{"compound": "CdCu2SiS2Se2", "space_group": "C2, monoclinic", "system": "arsenic on the sulfur site (As_S), 1 in 8", "method": "HSE06", "calculated width of the largest electronic gap close to E_F [eV]": 1.324, "calculated energy gap between occupied and unoccupied states [eV]": 0.000}
{"compound": "Po2Bi2S", "space_group": "R-3m", "system": "sheet, 2 layers", "method": "PBEsol", "calculated E_g^dir [eV]": 0.544}
{"compound": "SnCdPb3S5(11-20) slab", "space_group": "R3m, rhombohedral", "system": "6.1 Å film", "method": "vdW-DF2", "calculated band gap E_g [eV]": 0.34}
{"compound": "ordered PtS1.5Se0.5", "space_group": "P3m1, trigonal", "system": "neutral antisite selenium on the sulfur sublattice (Se_S) (site 3 of 6), 36-atom cell", "method": "DD-r2SCANH", "calculated width of the largest electronic gap close to E_F [eV]": 0.637, "calculated energy gap between occupied and unoccupied states [eV]": 0.637}
{"compound": "Ir4ZrCaSi4", "space_group": "P4/mmm, tetragonal", "system": "platinum on the iridium site (Pt_Ir), 1 in 12", "method": "BEEF-vdW", "remark": "doubtful: it includes the strain energy of another functional's geometry", "energy of substitution [eV]": 0.23}
{"compound": "TaSnTiSe6", "space_group": "P3m1, trigonal", "system": "phosphorus on the selenium site (P_Se) (site 6 of 6), 1 in 24", "method": "rVV10", "D(E) averaged from about 0.4 eV below to about 0.4 eV above E_F [states/eV per atom]": 0.399}
{"compound": "MAX-phase GaTi2N", "system": "zirconium on the titanium site (Zr_Ti), 1 in 16", "method": "rev-vdW-DF2", "D(E) averaged from about 0.4 eV below to about 0.4 eV above E_F [states/eV per atom]": 0.446}
{"compound": "ordered Ga0.4Al0.6P", "space_group": "Cm, monoclinic", "system": "oxygen on the phosphorus site (O_P) (site 5 of 5), 1 in 15", "method": "HSE06", "calculated width of the largest electronic gap close to E_F [eV]": 0.614, "calculated energy gap between occupied and unoccupied states [eV]": 0.503, "net magnetic moment of the simulation cell (spin only) [μB]": 1.001, "maximum local spin moment [μB]": 0.203}
{"compound": "Tl2BeSiTe4(100) slab", "space_group": "I-42m, tetragonal", "system": "8.3 Å film", "method": "PBEsol", "EA [eV]": 4.80}
{"compound": "ZnCdMg2S4(010) slab", "space_group": "Cm, monoclinic", "system": "8.0 Å film", "method": "r2SCAN", "ionization potential (IP) [eV]": 6.57}
{"compound": "VMoS3Se", "space_group": "Pmm2, orthorhombic", "system": "neutral vacancy on the sulfur sublattice (v_S) (site 2 of 3), 24-atom cell, from the pure elements", "method": "vdW-DF2", "remark": "doubtful: it includes the strain energy of another functional's geometry", "formation energy E_f [eV]": 2.22}
{"compound": "PdTa", "space_group": "P4/nmm, tetragonal", "system": "sodium on the tantalum site (Na_Ta), 1 in 16", "method": "HSE06", "energy of substitution [eV]": 2.47}
{"compound": "Au2Al", "system": "(001) film, about 11 Å thick, with Zn for the outermost Au", "method": "optPBE-vdW", "D(E) averaged from about 0.2 eV below to about 0.2 eV above E_F [states/eV per atom]": 0.409}
{"compound": "Fe4YGe2", "system": "thin film exposing the (100) face, about 7 Å thick, with Si for the outermost Ge", "method": "r2SCAN", "remark": "doubtful", "work function φ [eV]": 4.51}
{"compound": "Ti2WAl", "space_group": "P4/mmm", "system": "(110) surface, 9.1 Å film", "method": "PET-MAD-S 1.6 (machine-learned potential)", "surface formation energy [J m⁻²]": 2.35}
{"compound": "Ni2RuMgC", "space_group": "P4/mmm, tetragonal", "system": "cobalt on the ruthenium site (Co_Ru), 1 in 6", "method": "vdW-DF-cx", "remark": "doubtful: the average over energy may be far from the value at the Fermi level itself, and can even change the other way", "D(E) averaged from about 0.4 eV below to about 0.4 eV above E_F [states/eV per atom]": 0.467}
{"compound": "HfZr3Se8", "space_group": "R-3m", "method": "PBE0-1/3", "calculated band gap E_g [eV]": 2.07}
{"compound": "CuAg2Au5", "space_group": "C2/m, monoclinic", "method": "AM05", "D(E) averaged from about 0.4 eV below to about 0.4 eV above E_F [states/eV per atom]": 0.296}
{"compound": "CrAsTe", "space_group": "P213, cubic", "method": "r2SCAN", "directional harmonic mean hole mass ⟨1/m_h*⟩⁻¹ [m_0]": 0.314, "maximum local spin moment [μB]": 3.150}
{"compound": "Ni2PtFe3(110) slab", "space_group": "P4/mmm, tetragonal", "system": "3.6 Å film", "method": "HSEsol", "remark": "doubtful", "spin polarization near the Fermi level [%]": -19.23}
{"compound": "CrTaN", "space_group": "P31m, trigonal", "system": "sulfur on the nitrogen site (S_N) (site 2 of 2), 1 in 9", "method": "r2SCAN+rVV10", "energy of substitution [eV]": 0.85}
{"compound": "Sr4AsP3F4", "space_group": "Cm, monoclinic", "method": "r2SCAN+D3(BJ)", "volume [Å³ per atom]": 19.3}
{"compound": "Co3V", "space_group": "Pm-3m, cubic", "system": "ruthenium on the vanadium site (Ru_V), 1 in 8", "method": "r2SCAN", "unit cell dimension a [angstrom]": 3.482, "⟨d⟩ from the doped site to its 12 NNs [angstrom]": 2.460, "volumetric strain based on volume per atom [%]": 0.552}
{"compound": "Ba3V4O13", "space_group": "C2/c", "method": "PBEsol", "formation energy [eV atom⁻¹]": -2.78}
{"compound": "AgPdLa2Ge2", "space_group": "P-6m2, hexagonal", "system": "neutral vacancy on the palladium sublattice (V_Pd), 24-atom cell, from the pure elements", "method": "r2SCAN", "formation energy E_f [eV]": 1.73}
{"compound": "CuBa2F6", "space_group": "Cmce, orthorhombic", "method": "r2SCAN0", "net magnetization [μB/atom]": 0.11}
{"compound": "Zr3HfSeTe7", "space_group": "Pm, monoclinic", "system": "sulfur on the tellurium site (S_Te) (site 5 of 7), 1 in 14", "method": "r2SCAN+D3(BJ)", "unit cell dimension a [angstrom]": 6.812, "b [angstrom]": 3.935, "c lattice constant [angstrom]": 13.39, "⟨d⟩ from the doped site to its 3 NNs [angstrom]": 2.556, "volumetric strain based on volume per atom [%]": -1.294}
{"compound": "ThCs2H2S4(110) slab", "space_group": "P-1, triclinic", "system": "13.1 Å film", "method": "HSE06", "calculated E_g^dir [eV]": 3.608}
{"compound": "LaRhSiN", "space_group": "P4/nmm", "system": "neutral La vacancy, 32-atom cell, from the pure elements", "method": "r2SCAN", "formation energy E_f [eV]": 4.56}
{"compound": "PtLa2MgO6", "space_group": "P21/c, monoclinic", "method": "HSE06", "minimum interatomic distance [angstrom]": 2.008}
{"compound": "AgPd2La3(11-20) slab", "space_group": "R-3c, rhombohedral", "system": "11.5 Å film", "method": "PBEsol", "D(E) averaged from about 0.2 eV below to about 0.2 eV above E_F [states/eV per atom]": 0.991}
{"compound": "Sn4Ni2Pt", "space_group": "R-3m, rhombohedral", "method": "PBEsol", "compression modulus [GPa]": 118}